Simulation summary

PBEsol predicts that CdZn2In2O6 in R3m, #160 (+1.6% biaxial strain in the (11-20) plane) has an energy relative to the unstrained cell of 3.446 meV/atom and a mean in-plane stress, positive in tension of 2.744 GPa. LDA predicts that NbWMo2S8 in P3m1, #156 (remark: doubtful) has a density of states within about 0.4 eV of the Fermi level of 0.188 states/eV per atom.